Computed values

Cu3AsSe4 (P-43m, #215)
functional: PET-OMAD-S (machine-learned potential)
remark: without LO-TO splitting
highest zone-center phonon: 212 cm⁻¹

Mg3Hg4S5Se2 (R3m, #160)
functional: PBEsol
formation energy: -0.7 eV per atom

Mo4GeSi7 (Pmm2)
functional: HISS
computed band gap: 0.0 eV

Fr2Mn2BrCl5 (Amm2)
functional: HSE06
remark: not the ground state
computed band gap: 4.3 eV

Heusler YCu2In (Fm-3m, #225)
functional: HSE06
remark: without LO-TO splitting
highest zone-center phonon: 188 cm⁻¹

ordered Cd0.25Hg0.5Zn0.25S (P3m1, #156)
functional: r²SCAN
formation energy: -0.5 eV per atom

SrZnSi2N4 (I-4, #82)
functional: PBEsol
volume: 12 Å³ per atom

CsF2 (I4/mmm, #139), [110]–[001] shear strain: +5.4%
functional: r²SCAN
remark: doubtful: the cell may not be fully relaxed; without LO-TO splitting
highest zone-center phonon: 323 cm⁻¹